First-principles data

| crystal | space group | system | functional | result |
|---|---|---|---|---|
| Li4ZnP2 | R-3m | - | r2SCAN | theoretical density 2.59 g/cm^3; decomposition energy (negative if stable) 65 meV per atom; atomisation energy per atom 2.75 eV/atom |
| Ca-Cu-Ga compound CaCuGa₃ | I4mm | - | r²SCAN, from the optical spectrum | Drude plasma energy ħω_p 6.49 eV |
| Ti-Nb compound Ti₃Nb | Cmcm | - | r2SCAN | volume 18 A^3/atom |
| iridium platinum aluminum phosphide Ir₂Pt₃Al₂P | P4̄2m | - | PBE, from the Fermi surface | mean plasma frequency 2.26 eV |
| calcium thorium nitride CaThN₂ | R3̄m | - | r²SCAN with spin-orbit coupling | signed inversion gap at the r2SCAN level (positive if normal, negative if inverted) 1.33 eV |
| TiSn6F16 | C2/c | - | r²SCAN, of the electrons alone, at long wavelengths | optical birefringence 0.057; refractive index (RI) 1.811 |
| Li2ThN2 | P-3m1 | temperature: 300, carriers: holes, doping: 19 | AMSET in r²SCAN | p-type carrier mobility at room temperature computed with AMSET 63 cm² V⁻¹ s⁻¹; p-type Seebeck coefficient S (10¹⁹ cm⁻³, 300 K, AMSET) 286 uV/K; maximum p-type power factor at room temperature from AMSET 13.1 μW/(cm K²) |
| indium telluride In₄Te₃ | Pnnm | - | r²SCAN+rVV10 with independent particles and HSE06's gap | IPA optical dielectric constant 16.33; polarization anisotropy of the absorption onset 0.55 eV; theoretical maximum solar cell efficiency for a film 500 nm thick 12.6 %; abs. coeff. (589 nm) 33.86 per μm |